Simulation summary

B2 RhAl | PET-OMAD-S (machine-learned potential) | bulk modulus B0: 190 GPa
TiNbMoAl (F-43m), on the lattice of TiNbMoRu | r²SCAN | bulk modulus B0: 208 GPa
BaFe₂P₂ (I4/mmm) | PET-OMAD-S (machine-learned potential) | bulk modulus B0: 78 GPa
AlBN₂ (P4̄m2), under biaxial strain of -2% in the (110) plane | PBEsol | bulk modulus B0: 291 GPa